{"formula": "C14 YOs₂", "xc": "r²SCAN", "remark": "not checked against measurements; the lattice has imaginary phonons at 295 K in one or more functionals", "open-sheet share of the Fermi surface area [%]": 98, "fraction of the total Fermi surface area in closed hole pockets [%]": 2}